## GaLiSi2O6(0 0 1) slab [C2/c, No. 15], 9.9 Å film
PBEsol results
electron affinity χ: 4.15 eV

## Mn2GeBr6 [C2/m, No. 12], 2D sheet, 1 layer
r2SCAN+SOC results
electron affinity χ: 3.74 eV

## Al2BAs3(1 0 0) slab [I-4m2, No. 119], 7.5 Å film
SCAN+rVV10 results
electron affinity χ: 4.66 eV

## BiAgSr(11-20) slab [P63mc, No. 186], 9.8 Å film
r2SCAN results
electron affinity χ: 3.36 eV

## SnPb4Se2Te3(0 1 0) slab [Imm2, No. 44], 6.3 Å film
HISS results
electron affinity χ: 3.10 eV

## ordered In0.4Al0.6As(0 1 0) slab [Cm, No. 8], 8.3 Å film
r2SCAN results
electron affinity χ: 3.95 eV

## ordered InSe0.25S0.75, 2D sheet
rSCAN results
remark: doubtful
electron affinity χ: 4.40 eV

## ordered Hg0.2Zn0.8Te(0 1 0) slab [Imm2, No. 44], 10.9 Å film
LDA results
electron affinity χ: 3.97 eV